When the Mo (110)/quartz-type SiO2 (0001) interface is calculated with r2SCAN+rVV10, the metal–substrate distance is 3.20 Å.
When the junction between Ge0.875Sn0.125 and GaP0.625Sb0.375, (110) orientation, at the in-plane lattice constant of Ge is calculated with HSE06 + SOC (remark: the hole barrier from the first layer into the second missed its lab check), the calculated band gap of the second layer is 1.361 eV.
We ran r2SCAN + SOC on CaLa2Ni9 [#160] and found that its MAE density is -0.045 MJ/m³ and its anisotropy energy E_ani is -0.0062 meV per magnetic atom.
We ran r2SCAN meta-GGA on MgTa2Ir2 [#127] and found that its EFG tensor eigenvalue Vzz for Ir is -8.76 ×10²¹ V/m², its η of the EFG at Ir is 0.65, its magnitude of e²qQ/h at the Ir site is 173 MHz and its highest Ir NQR frequency is 92.2 MHz.
We ran r2SCAN with HSE06 band edges on a B interstitial (B_i) in chalcopyrite CuBS2 (remark: further charges may be stable) and found that its zero-phonon line for hole capture in charge state -1 is 1.48 eV, its relaxation energy for hole capture in charge state -1 is 0.10 eV, its Eem (radiative h⁺ capture, initial charge -1) is 1.38 eV and its PL band width W(300 K) for hole capture by the -1 state is 0.17 eV.
When substitutional Nb on the W site (Nb_W) in In6WO12 [#148] (in the growth environment that most promotes this defect) is calculated with r2SCAN with HSE06 band edges, the E_form (EF at midgap) is 1.35 eV.
When substitutional La on the Ba site (La_Ba) in Ba2InTaO6 (barium indium tantalate) [#225] (in the growth environment that most promotes this defect) is calculated with r2SCAN with HSE06 band edges (remark: further charges may be stable), the formation energy in the +1 charge state with the Fermi level at the valence band maximum is -2.69 eV.
When a defect pair of a vacant O site and a vacant O site (Vac_O–Vac_O) in quartz-type germanium(IV) oxide is calculated with r2SCAN meta-GGA (remark: v_O–v_O(+2) may not be converged), the metastable E(3+/2+) - E_VBM is 0.87 eV and the metastable E(2+/1+) - E_VBM is 2.36 eV.
When the 193Ir Mössbauer spectrum of Ni14IrSn [#38] is calculated with r2SCAN meta-GGA, the QS(Ir) is 1.00 mm/s, the EFG tensor eigenvalue Vzz for Ir is 5.73 ×10²¹ V/m² and the η of the EFG at Ir is 0.91.
We ran r2SCAN meta-GGA on CuAuGa [Ama2] and found that its EFG tensor eigenvalue Vzz for Au is -12.9 ×10²¹ V/m² and its η of the EFG at Au is 0.03.
When BaAuIn2Sn [Imm2] is calculated with r2SCAN meta-GGA, the magnitude of e²qQ/h at the Au site is 56.0 MHz and the highest Au NQR frequency is 31.9 MHz.
We ran r2SCAN meta-GGA on BaIr(PO4)2 [#12] and found that its size of the spin moment per iridium atom with spin-orbit interaction included is 0.10 μ_B.